Simulation summary

Mg2CdZn3O6 (space group Cm), Y substituting for Mg (site 2 of 2), 1 in 6 by PBEsol → substitution energy E_sub -1.16 eV
trigonal GaAl2PAs2 (space group P3m1), Ge atom occupying an As lattice site (GeAs) (next to 4 Al), 1 in 8 by MS2 (remark: doubtful: it includes the strain energy of another functional's geometry) → substitution energy E_sub 2.09 eV
Mg2Zn3S5 (space group R3m), Li substituting for Mg (site 2 of 2), 1 in 8 by AM05 (remark: doubtful: it includes the strain energy of another functional's geometry) → substitution energy E_sub 1.91 eV
cubic magnesium nickel boride Mg3Ni20B6 (space group Fm-3m), Pt atom occupying a Ni lattice site (PtNi) (14-fold site), 1 in 20 by PBEsol → substitution energy E_sub -0.16 eV
trigonal SiGe (space group P3m1), As atom occupying a Ge lattice site (AsGe) (site 2 of 6), 1 in 18 by LDA → substitution energy E_sub 0.55 eV
Zn6SSe5 (space group P3m1), N substituting for S, 1 in 4 by PBEsol → substitution energy E_sub 3.20 eV
Mg2ZnO3 (space group P3m1), Ga substituting for Zn (site 1 of 2), 1 in 6 by MACE-MPA-0 (machine-learned potential) → substitution energy E_sub -0.11 eV
Mg2Zn3O5 (space group R3m), Al substituting for Zn (site 2 of 3), 1 in 9 by PET-OMat-S (machine-learned potential) → substitution energy E_sub -2.62 eV